r2SCAN with spin-orbit coupling gives Ba4Bi2O [#107] a share of Rashba's pattern in the conduction edge's spins in r2SCAN of 0.00 % and a valley splitting of the valence edge in r2SCAN of 0.000 meV.
r2SCAN with spin-orbit coupling predicts that Sr2Zn3As2O2 [#139] has a share of Rashba's pattern in the conduction edge's spins in r2SCAN of 0.00 % and a valley splitting of the valence edge in r2SCAN of 0.000 meV.
r2SCAN with spin-orbit coupling gives CdBe4Te5 [#119] a share of Rashba's pattern in the conduction edge's spins in r2SCAN of 0.00 % and a valley splitting of the valence edge in r2SCAN of 0.000 meV.
r2SCAN with spin-orbit coupling gives LiTaO2 [P63/mmc] a share of Rashba's pattern in the conduction edge's spins in r2SCAN of 0.00 % and a valley splitting of the valence edge in r2SCAN of 0.000 meV.
r2SCAN with spin-orbit coupling gives HgGa4As4S [R3m] a share of Rashba's pattern in the conduction edge's spins in r2SCAN of 100 %, a share of the conduction edge's spins on one axis in r2SCAN of 50 %, an overall share of the conduction edge's spins on one axis in r2SCAN of 50 % and a valley splitting of the valence edge in r2SCAN of 0.000 meV.